{"formula": "chlorinated monoclinic HfO2(-111), with 9.2 Cl per nm²", "case": "reaction HfI2* + Cl* + HI(g) → HfI3* + HCl(g) at a top Hf atom (originally bonded to 4 O and 3 Cl), 1.31 nm² cell", "xc": "ωB97M-V//r2SCAN+rVV10", "remark": "not checked against measurements; includes the strain of a crowded layer; may include a rearrangement of the surface", "reaction energy of the ligand uptake step [eV]": 0.16}
{"formula": "β-ZrF₄(100) carrying one extra ZrF₄ formula unit", "case": "reaction ZrCl2* + F* + SiCl4(g) → ZrCl3* + SiFCl3(g) at the added Zr atom (originally bonded to 6 F), 1.54 nm² slab cell", "xc": "rev-vdW-DF2//r2SCAN+rVV10", "remark": "not checked against measurements", "reaction energy of the ligand uptake step [eV]": -0.23}
{"formula": "LaF3(0001)", "case": "reaction La(Me2amd)* + F* + H(Me2amd)(g) → La(Me2amd)2* + HF(g) (Me2amd = N,N'-dimethylacetamidinate) at a top La atom (originally bonded to 9 F), 1.33 nm² cell", "xc": "rev-vdW-DF2//r2SCAN+rVV10", "remark": "not checked against measurements; a state may be metastable", "reaction energy of the ligand uptake step [eV]": 0.84}
{"formula": "fluorinated α-Al2O3(0001), with 15.3 F per nm²", "case": "reaction Al* + F* + Zn(C2H5)2(g) → Al(C2H5)* + ZnF(C2H5)(g) at a top Al atom (originally bonded to 3 O and 3 F), 1.37 nm² cell", "xc": "ωB97M-V//r2SCAN+rVV10", "remark": "not checked against measurements", "reaction energy of the ligand uptake step [eV]": 1.88}
{"formula": "fluorinated anatase TiO₂ (101) slab with 10.3 F atoms per square nanometre", "case": "reaction Ti(CH3)3* + F* + CH4(g) → Ti(CH3)4* + HF(g) at a top Ti atom (originally bonded to 4 O and 2 F), 1.16 nm² slab cell", "xc": "RPBE//r2SCAN+rVV10", "remark": "not checked against measurements; a state may be metastable", "reaction energy of the ligand uptake step [eV]": 1.89}
{"formula": "(100) AgCl surface", "case": "reaction Ag(PMe3)* + PMe3(g) → Ag(PMe3)2* at a top Ag atom (originally bonded to 4 Cl), 1.81 nm² slab cell", "xc": "ωB97M-V//r2SCAN+rVV10", "remark": "not checked against measurements; a state is an ion pair, not a neutral adsorbed molecule; a state may be metastable; the whole slab distorted, so it may not be the real surface", "reaction energy of the ligand uptake step [eV]": -0.68}
{"formula": "In₂O₃ (bixbyite), (111) surface, no adsorbates", "case": "reaction In(SCH3)2* + CH3SH(g) → In(SCH3)3* + H* (on O) at a top In atom (originally bonded to 5 O), 1.78 nm² slab cell", "xc": "rev-vdW-DF2//r2SCAN+rVV10", "remark": "not checked against measurements; a state may be metastable", "reaction energy of the ligand uptake step [eV]": -1.26}
{"formula": "surface site with coordination number 5 on α-AlF₃(011̄2)", "case": "reaction Al(SCH3)* + F* + CH3SH(g) → Al(SCH3)2* + HF(g) at a top Al atom (originally bonded to 5 F), 1.92 nm² slab cell", "xc": "rev-vdW-DF2//r2SCAN+rVV10", "remark": "not checked against measurements; a state may be metastable", "reaction energy of the ligand uptake step [eV]": 1.11}
{"formula": "amorphous AlOF", "case": "reaction Al* + F* + SiI4(g) → AlI* + SiFI3(g) at a top Al atom (originally bonded to 4 F and 2 O), in a rebuilt form of the surface, 1.39 nm² cell", "xc": "ωB97M-V//r2SCAN+rVV10", "remark": "not checked against measurements; one site of one small amorphous model", "reaction energy of the ligand uptake step [eV]": -0.33}
{"formula": "(001) SnF₄ surface", "case": "reaction Sn(acac)* + F* + Sn(acac)2(g) → Sn(acac)2* + SnF(acac)(g) at a top Sn atom (originally bonded to 6 F), 1.65 nm² slab cell", "xc": "rev-vdW-DF2//r2SCAN+rVV10", "remark": "not checked against measurements", "reaction energy of the ligand uptake step [eV]": -0.46}
{"formula": "(101̄4) MgCl₂ surface", "case": "reaction Mg* + PMe3(g) → Mg(PMe3)* at a top Mg atom (originally bonded to 5 Cl), 1.56 nm² slab cell", "xc": "rev-vdW-DF2//r2SCAN+rVV10", "remark": "not checked against measurements", "reaction energy of the ligand uptake step [eV]": -1.01}
{"formula": "fluorinated monoclinic HfO2(-111), with 18.3 F per nm²", "case": "reaction Hf(acac)* + F* + Hacac(g) → Hf(acac)2* + HF(g) at a top Hf atom (originally bonded to already come out onto the surface, 6.3 Å from its site, and has 6 F), in a rebuilt form of the surface, 1.31 nm² cell", "xc": "r2SCAN+rVV10", "remark": "not checked against measurements; the surface has many rebuilt forms, and lower ones may exist; the surface is metastable, as it has a lower form", "reaction energy of the ligand uptake step [eV]": -0.77}
{"formula": "GaF₃(011̄2) (5-fold-coordinated site)", "case": "reaction Ga(Me2amd)* + F* + H(Me2amd)(g) → Ga(Me2amd)2* + HF(g) (Me2amd = N,N'-dimethylacetamidinate) at a top Ga atom (originally bonded to 5 F), 2.01 nm² slab cell", "xc": "rev-vdW-DF2//r2SCAN+rVV10", "remark": "not checked against measurements; a state may be metastable", "reaction energy of the ligand uptake step [eV]": 0.73}
{"formula": "LiF(100)", "case": "reaction Li* + F* + Hhfac(g) → Li(hfac)* + HF(g) at a top Li atom (originally bonded to 5 F), 1.18 nm² cell", "xc": "RPBE//r2SCAN+rVV10", "remark": "not checked against measurements", "reaction energy of the ligand uptake step [eV]": 1.11}
{"formula": "β-Si₃N₄(0001) surface terminated with 6.0 F and 6.0 NH per nm²", "case": "reaction Si* + F* + CH4(g) → Si(CH3)* + HF(g) at a top Si atom (originally bonded to 3 N and 1 F), 1.50 nm² slab cell", "xc": "ωB97M-V//r2SCAN+rVV10", "remark": "not checked against measurements", "reaction energy of the ligand uptake step [eV]": 1.69}
{"formula": "Ru(0001) with an adatom", "case": "reaction Ru(acac)* + Hacac(g) → Ru(acac)2* + 0.5 H2(g) at the added Ru atom (originally bonded to 3 Ru), 1.57 nm² cell", "xc": "RPBE//r2SCAN+rVV10", "remark": "not checked against measurements; its electronic state is in doubt", "reaction energy of the ligand uptake step [eV]": 1.19}